Calculated properties

compound  space group  case  theory  volume [Å³ per atom]
hexagonal Hf$_{3}$N$_{8}$Zr$_{5}$  P$\bar{6}$m2, no. 187  P-6m2 order with 38% unlike pairs  DFT (r2SCAN)  11.9